Calculated properties

With transition-state theory on optB88-vdW//r²SCAN+rVV10, we obtain for MoO2Cl2 adsorbed on a full inhibitor layer of butylphosphonic acid (bound by BuPO3H2 + OH* → PC4H10O3* + H2O; 3.3 per nm²) on a-HfO₂ (6.7 OH/nm²) (1.19 nm² cell, gas at 10 Pa) (remark: not checked against measurements; one patch of a glass that a learned potential made; the reference layer relaxed to a lower form; with estimated vibrations) a base-10 logarithm of the equilibrium fractional coverage of the intact adsorbate at 400 °C, without reactions of -8.5.
Calculations on bis(cyclopentadienyl)ruthenium adsorbed on a full inhibitor layer of acetylacetone (enol) (bound by Hacac + NH2* → C5H7O2* + NH3; 3.4 per nm²), less one molecule per cell, on amorphous Si3N4 with 4.3 NH2 and 4.3 NH per nm² (1.16 nm² cell, gas at 10 Pa) with transition-state theory on ωB97M-V//r²SCAN+rVV10 (remark: not checked against measurements; one patch of a glass that a learned potential made; the slab has a lower form; with estimated vibrations) yield a base-10 logarithm of the equilibrium fractional coverage of the intact adsorbate at 250 °C, without reactions of -5.4.
With transition-state theory on ωB97M-V//r²SCAN+rVV10, we obtain for tricarbonyl(trimethylenemethane)ruthenium adsorbed on a full inhibitor layer of CF3COOH (bound by CF3COOH + OH* → C2O2F3* + H2O; 3.4 per nm²), less one molecule per cell, on a-SiO₂ (4.1 OH/nm²) (1.45 nm² cell, gas at 10 Pa) (remark: not checked against measurements; one patch of a glass that a learned potential made; the slab has a lower form; with estimated vibrations) a base-10 logarithm of the equilibrium fractional coverage of the intact adsorbate at 250 °C, without reactions of -8.0.
Calculations on MoOF4 adsorbed on a full inhibitor layer of bis(dimethylamino)dimethylsilane (bound by SiMe2(NMe2)2 → SiC4H12N* + C2H6N*; 1.1 per nm²) on bare TiN(100) (1.78 nm² cell, gas at 10 Pa) with transition-state theory on optB88-vdW//r²SCAN+rVV10 (remark: not checked against measurements; its electronic state is in doubt; with estimated vibrations) yield a base-10 logarithm of the equilibrium fractional coverage of the intact adsorbate at 400 °C, without reactions of 0.0.
With transition-state theory on rev-vdW-DF2//r²SCAN+rVV10, we obtain for HfI4 adsorbed on a-Al₂O₃ (7.2 OH/nm²) (1.11 nm² cell, gas at 10 Pa) (remark: not checked against measurements; includes a surface proton's move; one patch of a glass that a learned potential made; the slab has a lower form) a base-10 logarithm of the equilibrium fractional coverage of the intact adsorbate at 250 °C, without reactions of 0.0.
With transition-state theory on optB88-vdW//r²SCAN+rVV10, we obtain for bis(ethylcyclopentadienyl)ruthenium adsorbed on a full inhibitor layer of butanethiol (bound by BuSH + OH* → C4H9S* + H2O; 2.7 per nm²) on a-TiO₂ (4.1 OH/nm²) (1.46 nm² cell, gas at 10 Pa) (remark: not checked against measurements; one patch of a glass that a learned potential made; with estimated vibrations) a base-10 logarithm of the equilibrium fractional coverage of the intact adsorbate at 250 °C, without reactions of -4.2.
Calculations on isopropoxodimethylaluminium adsorbed on a full inhibitor layer of acetylacetone (enol) (bound by Hacac → C5H7O2* + ½ H2; 2.7 per nm²), less one molecule per cell, on clean Cu(111) surface (1.48 nm² cell, gas at 10 Pa) with transition-state theory on optB88-vdW//r²SCAN+rVV10 (remark: not checked against measurements; with estimated vibrations) yield a base-10 logarithm of the equilibrium fractional coverage of the intact adsorbate at 250 °C, without reactions of 0.0.
With transition-state theory on rev-vdW-DF2//r²SCAN+rVV10, we obtain for H2 adsorbed on a full inhibitor layer of ethanethiol (bound by EtSH → C2H5S* + ½ H2; 6.3 per nm²) on clean Ru(0001) surface (1.57 nm² cell, gas at 10 Pa) (remark: r2SCAN+rVV10 missed its lab check on layers' densities and losses) a base-10 logarithm of the equilibrium fractional coverage of the intact adsorbate at 250 °C, without reactions of -6.5.
Calculations on H2 adsorbed on a full inhibitor layer of methanethiol (bound by MeSH → CH3S* + ½ H2; 7.8 per nm²) on bare Mo(110) (1.54 nm² cell, gas at 10 Pa) with transition-state theory on optB88-vdW//r²SCAN+rVV10 (remark: r2SCAN+rVV10 missed its lab check on layers' densities and losses) yield a base-10 logarithm of the equilibrium fractional coverage of the intact adsorbate at 250 °C, without reactions of -6.5.
Calculations on tricarbonyl(trimethylenemethane)ruthenium adsorbed on AlN(0001), with NH2 on three in four of the top Al atoms and NH3 on the rest (1.00 nm² cell, gas at 10 Pa) with transition-state theory on HSE06-D3(BJ)//r²SCAN+rVV10 (remark: not checked against measurements; the polar slab has an unscreened field) yield a base-10 logarithm of the equilibrium fractional coverage of the intact adsorbate at 250 °C, without reactions of -8.6.
With transition-state theory on optB88-vdW//r²SCAN+rVV10, we obtain for MoCl5 adsorbed on a full inhibitor layer of aniline (bound by aniline + OH* → C6H6N* + H2O; 2.3 per nm²), less one molecule per cell, on hydroxylated m-ZrO₂(-111) surface (4.5 bridging OH/nm²) (1.33 nm² cell, gas at 10 Pa) (remark: not checked against measurements; with estimated vibrations) a base-10 logarithm of the equilibrium fractional coverage of the intact adsorbate at 400 °C, without reactions of 0.0.
Calculations on SiH4 adsorbed on Si0.5Ge0.5(100)-(2×1), with one H on each dimer atom (1.22 nm² cell, gas at 10 Pa) with transition-state theory on optB88-vdW//r²SCAN+rVV10 (remark: not checked against measurements; one random arrangement of the alloy) yield a base-10 logarithm of the equilibrium fractional coverage of the intact adsorbate at 250 °C, without reactions of -7.6.
With transition-state theory on r²SCAN+rVV10, we obtain for MoO2Cl2 adsorbed on a full inhibitor layer of aniline (bound by aniline → aniline*; 1.8 per nm²) on clean Pt(111) surface (1.67 nm² cell, gas at 10 Pa) (remark: not checked against measurements; with estimated vibrations) a base-10 logarithm of the equilibrium fractional coverage of the intact adsorbate at 400 °C, without reactions of -2.6.
With transition-state theory on optB88-vdW//r²SCAN+rVV10, we obtain for (dimethylamino)trimethylsilane adsorbed on H-terminated 4H-SiC(0001) (one H per surface Si atom) (0.98 nm² cell, gas at 10 Pa) (remark: not checked against measurements; on the hexagonally stacked one of this polytype's two terraces) a base-10 logarithm of the equilibrium fractional coverage of the intact adsorbate at 250 °C, without reactions of -7.6.
Calculations on bis(ethylcyclopentadienyl)ruthenium adsorbed on a full inhibitor layer of acetic acid (bound by AcOH + OH* → C2H3O2* + H2O; 3.9 per nm²) on amorphous Ta2O5 with 4.7 OH per nm² (1.27 nm² cell, gas at 10 Pa) with transition-state theory on ωB97M-V//r²SCAN+rVV10 (remark: not checked against measurements; one patch of a glass that a learned potential made; the slab has a lower form; with estimated vibrations) yield a base-10 logarithm of the equilibrium fractional coverage of the intact adsorbate at 250 °C, without reactions of -6.1.
With transition-state theory on rev-vdW-DF2//r²SCAN+rVV10, we obtain for tetrakis(dimethylamido)hafnium adsorbed on a full inhibitor layer of bis(dimethylamino)dimethylsilane (bound by SiMe2(NMe2)2 → SiC4H12N* + C2H6N*; 1.3 per nm²), less one molecule per cell, on bare C54-TiSi2(001) (1.57 nm² cell, gas at 10 Pa) (remark: not checked against measurements; the slab has a lower form; with estimated vibrations) a base-10 logarithm of the equilibrium fractional coverage of the intact adsorbate at 250 °C, without reactions of 0.0.